{"compound": "GeF2", "space_group": "P212121", "method": "DD-r²SCANH with spin-orbit coupling", "excess of the least direct gap over the band gap by DD-r2SCANH [eV]": 0.41}
{"compound": "Ge3SeS2", "space_group": "Cmc21", "method": "DD-r²SCANH with spin-orbit coupling", "excess of the least direct gap over the band gap by DD-r2SCANH [eV]": 0.00}
{"compound": "Tl2Si2O7", "space_group": "#12", "method": "DD-r²SCANH with spin-orbit coupling", "excess of the least direct gap over the band gap by DD-r2SCANH [eV]": 0.65}
{"compound": "BaCaGe", "space_group": "#62", "method": "DD-r²SCANH with spin-orbit coupling", "excess of the least direct gap over the band gap by DD-r2SCANH [eV]": 0.00}
{"compound": "Ca2Mg(BO3)2", "space_group": "#12", "method": "DD-r²SCANH", "excess of the least direct gap over the band gap by DD-r2SCANH [eV]": 0.04}
{"compound": "NaCd(SCN)3", "space_group": "#176", "method": "DD-r²SCANH with spin-orbit coupling", "excess of the least direct gap over the band gap by DD-r2SCANH [eV]": 0.09}
{"compound": "CaC2-type barium dioxide", "method": "DD-r²SCANH with spin-orbit coupling", "excess of the least direct gap over the band gap by DD-r2SCANH [eV]": 0.00}
{"compound": "layered antiperovskite Na4OI2", "method": "DD-r²SCANH with spin-orbit coupling", "excess of the least direct gap over the band gap by DD-r2SCANH [eV]": 0.00}
{"compound": "BaSn2I6", "space_group": "P-31m", "method": "DD-r²SCANH with spin-orbit coupling", "excess of the least direct gap over the band gap by DD-r2SCANH [eV]": 0.00}
{"compound": "ilmenite-type cadmium metagermanate", "method": "DD-r²SCANH with spin-orbit coupling", "excess of the least direct gap over the band gap by DD-r2SCANH [eV]": 0.15}
{"compound": "YOBr (yttrium oxide bromide)", "space_group": "#129", "method": "DD-r²SCANH with spin-orbit coupling", "excess of the least direct gap over the band gap by DD-r2SCANH [eV]": 0.00}
{"compound": "LiYI4", "space_group": "#10", "method": "DD-r²SCANH with spin-orbit coupling", "excess of the least direct gap over the band gap by DD-r2SCANH [eV]": 0.00}
{"compound": "PbAs2O6", "space_group": "P-31m", "method": "DD-r²SCANH with spin-orbit coupling", "excess of the least direct gap over the band gap by DD-r2SCANH [eV]": 0.37}
{"compound": "wurtzite-derived magnesium germanium nitride", "method": "DD-r²SCANH with spin-orbit coupling", "excess of the least direct gap over the band gap by DD-r2SCANH [eV]": 0.00}
{"compound": "LiTlSe", "space_group": "#129", "method": "DD-r²SCANH with spin-orbit coupling", "excess of the least direct gap over the band gap by DD-r2SCANH [eV]": 0.12}
{"compound": "Ca2TiO4", "space_group": "#61", "method": "DD-r²SCANH", "excess of the least direct gap over the band gap by DD-r2SCANH [eV]": 0.02}
{"compound": "Li2ZnTiO4", "space_group": "#82", "method": "DD-r²SCANH with spin-orbit coupling", "excess of the least direct gap over the band gap by DD-r2SCANH [eV]": 0.55}
{"compound": "LiSbP2O7", "space_group": "#4", "method": "DD-r²SCANH with spin-orbit coupling", "excess of the least direct gap over the band gap by DD-r2SCANH [eV]": 0.21}
{"compound": "BiSI (bismuth sulfide iodide)", "space_group": "#59", "method": "DD-r²SCANH with spin-orbit coupling", "excess of the least direct gap over the band gap by DD-r2SCANH [eV]": 0.03}
{"compound": "CdSeO4 (cadmium selenate)", "space_group": "#31", "method": "DD-r²SCANH with spin-orbit coupling", "excess of the least direct gap over the band gap by DD-r2SCANH [eV]": 0.16}
{"compound": "BaBrO2(ClO2)", "space_group": "Cm", "method": "DD-r²SCANH with spin-orbit coupling", "excess of the least direct gap over the band gap by DD-r2SCANH [eV]": 0.03}
{"compound": "Na2O2", "space_group": "P-62m", "method": "DD-r²SCANH", "excess of the least direct gap over the band gap by DD-r2SCANH [eV]": 0.47}
{"compound": "ThAg2As2", "space_group": "P-3m1", "method": "DD-r²SCANH with spin-orbit coupling", "excess of the least direct gap over the band gap by DD-r2SCANH [eV]": 0.42}
{"compound": "NaLi2InP2", "space_group": "I-42d", "method": "DD-r²SCANH with spin-orbit coupling", "excess of the least direct gap over the band gap by DD-r2SCANH [eV]": 0.00}
{"compound": "Tl2BrCl", "space_group": "#166", "method": "DD-r²SCANH with spin-orbit coupling", "excess of the least direct gap over the band gap by DD-r2SCANH [eV]": 0.00}
{"compound": "wolframite indium orthotantalate", "space_group": "#13", "method": "DD-r²SCANH with spin-orbit coupling", "excess of the least direct gap over the band gap by DD-r2SCANH [eV]": 0.19}
{"compound": "Re2O5(SO4)2", "space_group": "Pbcm", "method": "DD-r²SCANH with spin-orbit coupling", "excess of the least direct gap over the band gap by DD-r2SCANH [eV]": 0.00}
{"compound": "RbI2Br", "space_group": "#62", "method": "DD-r²SCANH with spin-orbit coupling", "excess of the least direct gap over the band gap by DD-r2SCANH [eV]": 0.03}
{"compound": "Rb2BrCl5", "space_group": "#166", "method": "DD-r²SCANH with spin-orbit coupling", "excess of the least direct gap over the band gap by DD-r2SCANH [eV]": 0.21}
{"compound": "fergusonite lanthanum orthoniobate", "method": "DD-r²SCANH with spin-orbit coupling", "excess of the least direct gap over the band gap by DD-r2SCANH [eV]": 0.15}
{"compound": "TlBa2NbO6", "space_group": "#225", "method": "DD-r²SCANH with spin-orbit coupling", "excess of the least direct gap over the band gap by DD-r2SCANH [eV]": 0.30}
{"compound": "Ca4PBr5", "space_group": "#12", "method": "DD-r²SCANH with spin-orbit coupling", "excess of the least direct gap over the band gap by DD-r2SCANH [eV]": 0.03}